Q: What does DFT-PBEsol give for cobalt impurity at the CSL Σ3 (112)[1-10] symmetric tilt boundary in face-centred cubic iridium (one impurity atom per 0.72 nm²) (remark: the same calculation in r2SCAN missed its lab check)?
A: The segregation energy from a substitutional site in bulk Ir (negative if bound) (most stable site) is -0.11 eV.

Task: estimate the RPBE result for Ti at the Ir(111)/TiN(111) coincidence interface with N-terminated TiN (solute coverage 1 atom per 1.02 nm², 16:13 coincidence cell, 13.9° rotation, TiN strained 0.8% and 0.8%) (remark: not checked against measurements; an idealized interface, with no sites tried inside the TiN).
Answer: segregation energy from a substitutional site in bulk Ir (negative if bound) (most stable site) -1.20 eV